According to r²SCAN, an O atom (bonded to 1 In and 2 Zn at 1.87 to 2.05 Å) in low-density amorphous InGaZnO4 (4.75 g/cm³) (pristine structure from quench run 2) (remark: such values missed their lab check; a learned potential made the glass) has a C_Q (e²qQ/h) of ¹⁷O of 6.26 MHz and an asymmetry parameter η of the electric field gradient tensor of 0.27.